Calculated properties

HSE06-D3(BJ)//r²SCAN+rVV10 with a CCSD(T) cluster correction gives the reaction O-SiH3* + OH → O-SiH2* + H2O (hydrogen abstraction by a radical; following O-H* + SiH3(NiPr2) → O-SiH3* + HNiPr2; the grafted Si is bonded to one O of the surface) on α-cristobalite SiO2(101) with a single-silanol density of 4.9 nm⁻² (1.63 nm² supercell) (remark: not checked against measurements; no saddle was found) an overall energy barrier including desorption (largest rise from any state to a subsequent one) of 0.58 eV. r²SCAN on r²SCAN+rVV10 geometries gives an F atom (bonded to Ti of the surface; F-surface Ti 1.95 Å) of reacted NF3 (split into NO (with O from the slab, with no bond to the surface) and 3 × F (on Ti)) on bare anatase TiO2(101) (coverage 0.86 per nm²) (remark: other products may be lower) a net Bader charge of the fluorine atom in the ground state of -0.60 e. HSE06 on r²SCAN geometries gives an O atom (bonded to 4 In; 3.28 Å from the defect) at an O vacancy holding one H (charge +1; as H on metal; the missing O was bonded to 4 In; nearest metals In at 2.1 Å, In at 2.2 Å, In at 2.3 Å, In at 2.8 Å and In at 3.8 Å) in amorphous oxide with a metal composition of In:Ga:Zn = 4:1:1 (remark: such values missed their lab check; a learned potential made the glass) a ¹⁷O quadrupole coupling constant (C_Q) of -3.29 MHz. HSE06 gives the calcium-zinc pair (Ca_Al–Zn_Al) in aluminum nitride (q = +1, S = 3/2, approximate Cs symmetry) (remark: a state with opposed spins is lower; the ground state is unsure) a total aluminum spin population of -0.01 electrons, a total calcium spin population of 0.13 electrons, a total nitrogen spin population of 2.84 electrons and a total zinc spin population of 0.04 electrons. PBEsol predicts that Mn substituting for Si at the (011) twin boundary in MnP-type NiSi (3.01 solute atoms per nm²) (remark: the solute's site lies off the boundary plane; the solute changed the boundary's structure) has a Mn solute magnetic moment of 3.58 μ_B. HSE06 on r²SCAN geometries gives a Ga atom (bonded to 5 O; 3.86 Å from the defect) at an O vacancy holding two H (charge 0; as two H on metals; the missing O was bonded to 3 Ga; nearest metals Ga at 1.8 Å, Ga at 1.9 Å, Ga at 2.0 Å, Ga at 2.8 Å and Ga at 3.2 Å) in amorphous Ga2O3 (a-Ga2O3) (remark: such values missed their lab check; a learned potential made the glass) a NQCC C_Q for Ga-71 of -28.9 MHz. optB88-vdW//rev-vdW-DF2 predicts that the reaction Si3H8* → SiH3SiH2SiH2* + H* on Si-terminated CoSi2(111) precovered with 3.6 CO per nm² (surface cell area 1.12 nm²) (remark: not checked against measurements) has a reaction energy E_rxn, non-interacting separate adsorbates of -0.44 eV. RPBE on rescaled r²SCAN geometries gives cleavage along a (0001) plane doped with Ta at Ru sites in ruthenium (P63/mmc, no. 194) (Γ_Ta = 3.95 nm⁻² (1 per 4 primitive 2D cells), cell charge q = 0, cleaved between atomic planes spaced by 2.13 Å) (remark: not checked against measurements) an ideal work of separation to form two relaxed surfaces of 4.86 J/m^2. BEEF-vdW on rev-vdW-DF2 geometries predicts that an ordered monolayer of the phosphonic acid C10H6F17O3P (R-PO(OH)2 → RPO3H* + ½ H2, R = 1H,1H,2H,2H-perfluorodecyl) on clean Ir(111) (coverage 2.24 molecules nm⁻², 1 per surface cell) (remark: this kind of calculation missed its lab check; such changes were mostly too negative) has a work function difference (coated minus uncoated) of -0.78 eV. HSE06 on r²SCAN geometries predicts that a Ga atom (neighbours O at 1.82, 1.86 and 1.87 Å; H at 1.55 Å; nearest metal Ga at 3.03 Å; 1.55 Å from the defect) at an O vacancy holding two H (charge 0; as two H on metals; the missing O was bonded to 2 In and 2 Ga; nearest metals Ga at 1.8 Å, In at 2.3 Å, Ga at 2.5 Å, In at 2.6 Å and Ga at 3.5 Å) in amorphous InGaO_x (In/Ga = 3/1) (remark: such values missed their lab check; a learned potential made the glass; the sign means little, as η is near 1) has a NQCC C_Q for Ga-71 of 20.5 MHz and an electric-field-gradient (EFG) asymmetry η of 0.91. r2SCAN gives Ar trapped at a vacancy of Ti in TiC (Fm-3m) (Ar next to 5 Ti and 9 C, host C displaced off the lattice sites) (remark: rough, from a coarse k-mesh) a V_rel of 8.3 Å^3. r2SCAN gives a vacancy of O in theta-Al2O3 (C2/m) (on the O site with 3 Al neighbours at a mean 1.79 Å, net spin 0 μB at charge 0 and 1 μB at charge -1) (remark: one charge would lose its carrier to a band; from an extrapolated curve; such values missed their lab check) an energy released on relaxing charge state -1 from the equilibrium geometry of charge state 0 to its own of 1.12 eV and a Huang–Rhys factor in charge state -1, starting from the geometry of charge state 0 of 17. PBE0-D3(BJ)//ωB97X-D3(BJ) gives the gas-phase ion-pair formation e⁻ + AsCl2(hmds) → AsCl(hmds)⁺ + Cl⁻ + e⁻ (hmds: bis(trimethylsilyl)amido) (remark: not checked against measurements) a thermochemical onset at 0 K of 6.42 eV. PBEsol predicts that Ni diffusion along the coincidence interface of Rh(111) with Ti-terminated TiN(111) (matched at 16:13 surface cells, rotated by 13.9°, TiN strained by -0.4% and -0.4%) (remark: the same calculation in r2SCAN missed its lab check; an idealized interface; metastable, as the host can rebuild around the defect) has a migration energy of the Ni–vacancy pair on Rh sites along [-101] of 2.01 eV and a migration energy of the Ni–vacancy pair on Rh sites along [1-21] of 2.01 eV. optB88-vdW//rev-vdW-DF2 gives Si2Cl6 on silicon-terminated tetragonal MoSi2(112) with a pre-existing CO coverage of 8.1 per nm² (surface cell area 1.24 nm²) (remark: the same calculation in rev-vdW-DF2 missed its lab check on clean surfaces; the surface itself rearranges; the layer rearranges into a lower form than its reference; an adsorbed state may be short-lived; the layer has a lower arrangement that the search missed; may include a further rebuilding of the surface) a binding energy to the surface (negative if bound) of -0.74 eV and an adsorption energy difference from the bare surface (positive if weaker) of 0.00 eV. r2SCAN gives F on O's site in amorphous In-Zn oxide (In:Zn = 5:1) (remark: a learned potential made the glass; not checked against measurements; a lower hop is often missed; one hop doesn't show how mobile it is; the sites that gave a value needn't be typical) a std. dev. over sites of the minimum single-hop F migration energy, charge state +1 of 0.48 eV. HSE06-D3(BJ)//r²SCAN+rVV10 with a ωB97M-V cluster correction predicts that the etch step (*Ge)(*Si)GeF2 + HF(g) → (*Si)GeF3 + *GeH (HF breaking the Ge-Ge back bond; once the site has reacted with 1 F2) on F-terminated Si0.5Ge0.5(100)-(2×1) with one F per dimer atom (at the Ge initially bonded to F at 1.72 and 1.78 Å, Si at 2.40 Å and Ge at 2.43 Å, breaking its 2.43 Å bond, 1.22 nm² cell) (remark: r2SCAN+rVV10 missed its lab check on barriers; one random arrangement of the alloy) has an intrinsic activation barrier (referenced to the adsorbed reactants) of 2.22 eV, a barrier height relative to the separated reactants of 1.75 eV and a reverse activation barrier of 1.68 eV. PW6B95-D3(BJ)//ωB97X-D3(BJ) predicts that the gas-phase reaction HfCp2Cl2 + HOSiH2OSiH2OH → Hf(OSiH2OSiH2OH)CpCl2 + CpH (second reactant: a molecular model of a pair of neighbouring silanols; surface modeled: silica) (remark: not checked against measurements; the new group bends back onto the metal, which a surface may not allow) has a ΔrH(298 K) of -28.2 kJ/mol. rev-vdW-DF2 gives Mo((CH3)3CN)2(N(CH3)2)2 adsorbed on Mo(321) precovered with 7.8 H per nm² (surface cell area 1.67 nm²) a total net Bader charge summed over the adsorbate atoms of -1.39 e, a ΔΦ (after minus before adsorption) of -1.52 eV and a maximum harmonic vibrational wavenumber of the adsorbate of 3092 cm⁻¹. TASK on r²SCAN geometries predicts that InP (F-43m) with F on 3.12% of the P sites (6.1×10²⁰ cm⁻³) (periodic array of neutral dopants, at the undoped r2SCAN+rVV10 lattice, site symmetry mm2, no spin-orbit coupling) (remark: not checked against measurements; another form is close in energy, and other methods may prefer it; other states lie between the host-like edges) has a theoretical gap between occupied and unoccupied bands of the doped supercell at the sampled k-points of 1.783 eV. PBEsol gives a cluster of 6 Re atoms on a MoTe2 monolayer (most stable configuration found, no reaction with the surface) (remark: the same calculation in r2SCAN+rVV10 missed its lab check; rests on an intact structure that is metastable against reacting with the surface) an E_form per atom (vs. bulk metal) of 3.14 eV, a per-atom atomization energy of the supported cluster, to free atoms and the bare surface of 5.65 eV, an energy cost of dividing into two surface-bound clusters with 4 and 2 atoms of 6.58 eV and an energy cost of dividing into two surface-bound clusters with 3 and 3 atoms of 7.18 eV. BEEF-vdW on rev-vdW-DF2 geometries gives an ordered monolayer of the carboxylic acid C5H10O2 (R-COOH → RCOO* + H*, R = butyl, H* on a surface anion) on clean RuO2(110) surface (coverage 3.4 molecules nm⁻², 2 per surface cell) (remark: not checked against measurements; r2SCAN+rVV10's magnetism here may be an artefact; without spin, though the layer may be magnetic) a grafting energy per molecule from the vapour onto the ungrafted surface (favourable when negative) of -2.10 eV. RPBE//rev-vdW-DF2 gives SiF* on Si-terminated NbSi2(10-12) precovered with 13.7 Si*/nm² (surface cell area 1.53 nm²) (remark: the same calculation in rev-vdW-DF2 missed its lab check on clean surfaces; the surface itself rearranges; the layer has a lower arrangement that the search missed) an E_f [HF(g)/SiH4(g)/H2(g) reference] of -0.93 eV and an adsorption energy difference from the bare surface (positive if weaker) of 0.55 eV. HSE06 on r²SCAN geometries predicts that a Zn atom (bonded to 3 O; to 4 O without the defect; 2.55 Å from the defect) at an O vacancy (charge +2; the missing O was bonded to 1 In, 1 Ga and 1 Zn; nearest metals Ga at 2.4 Å, Zn at 2.6 Å, In at 2.6 Å, Ga at 2.8 Å and Ga at 2.9 Å) in amorphous oxide with a metal composition of In:Ga:Zn = 1:4:1 (remark: such values missed their lab check; a learned potential made the glass) has a ⁶⁷Zn quadrupolar coupling constant C_Q of 56.5 MHz. r²SCAN+rVV10 gives a single Co adatom on Cu(100) with Au in a quarter of its top layer (remark: the added element's arrangement is assumed) a d_min(adatom–Cu) at the saddle point of the lowest-energy hopping path of 2.29 Å, a vertical distance above the clean surface's outermost atom at the saddle of the minimum-barrier hop of 1.77 Å, a Bader charge at the saddle point of the lowest-barrier hop of 0.28 e and an abs(μ_spin) on the adatom (Hirshfeld, easiest-hop saddle) of 2.20 μ_B. r²SCAN+rVV10 gives the reaction H2(g) + CH3* → H* + CH4(g) (exchange with a surface group; the molecule's H atom bonds to the surface group's C atom, and the rest of the molecule stays on the surface) at a surface In atom on otherwise adsorbate-free InN(11-20) surface (adjacent N-H group, surface supercell of 1.40 nm²) a transition-state interatomic distance of the H–C bond made in the reaction of 1.49 Å, a TS bond length of the H–H bond that is cleaved of 1.00 Å, a d(In–C) at the TS (bond cleaved) of 2.35 Å and a lower bound on the imaginary frequency of the transition state of 1092 cm⁻¹. LAK on r²SCAN geometries predicts that an In atom (bonded to 5 O; 3.07 Å from the defect) at an O vacancy with one H 2.8 Å away (charge -1; as H on metal; the missing O was bonded to 3 In; the metals nearest to the vacant site are In at 1.9 Å, In at 2.0 Å, In at 2.5 Å, In at 3.1 Å and In at 3.2 Å) in amorphous oxide with a metal composition of In:Ga:Zn = 4:2:3 (remark: such values missed their lab check, which had only other elements; a learned potential made the glass; metals trap two of the electrons, and in HSE06 such forms are almost never as stable as charge +1) has a ¹¹⁵In nuclear quadrupole coupling constant (C_Q) of -221 MHz. optB86b-vdW on r²SCAN geometries gives vacancy-assisted lanthanum migration in hafnium diboride (P6/mmm, no. 191) (on the Hf sublattice, in a pair with one Hf vacancy) (remark: the same calculation in r2SCAN missed its lab check; may not be converged with the cell's size) an activation energy for diffusion with a frozen-in vacancy concentration of 6.24 eV. LAK on r²SCAN geometries predicts that an O atom (bonded to 2 In and 2 Zn; to 3 In and 1 Zn without the defect; 2.58 Å from the defect) at an O vacancy holding two H (charge 0; as two H on metals; the missing O was bonded to 4 In; nearest metals In at 2.1 Å, In at 2.2 Å, In at 2.5 Å, In at 2.5 Å and Ga at 3.6 Å) in amorphous In-Ga-Zn oxide (In:Ga:Zn = 3:1:2) (remark: such values missed their lab check; a learned potential made the glass) has a ¹⁷O quadrupole coupling constant (C_Q) of -3.02 MHz. HSE06 predicts that N on Si's site near the interface of pseudomorphic Si0.75Ge0.25 on Si(001) (located in Si0.75Ge0.25, interface 1 at a distance of 3.1 Å) (remark: one site in one model; shallow levels aren't counted) has a stable charge state at the VBM of Si0.75Ge0.25 of 1 e and a lowest-energy charge state with the Fermi level at the Si0.75Ge0.25 CBM of -1 e. harmonic transition-state theory on RPBE//rev-vdW-DF2 predicts that AlHF2(ads) → AlF2(ads) + H(ads) on Al-terminated Ni2Al3(10-11) has a log10 k_fwd (s⁻¹) at 200 °C of 9.5, a log10 k_fwd (s⁻¹) at 300 °C of 10.2, a log10 k_fwd (s⁻¹) at 400 °C of 10.6, a log10 of the site-normalized backward rate constant in s⁻¹ at unit coverages, 300 °C of 10.4 and a reactive sticking coefficient at 300 °C (log10) of 0.0. rev-vdW-DF2 gives a single Ni atom adsorbed on free-standing puckered GeSe monolayer a q at EF = E_VBM + Eg/2 of 0.00 e.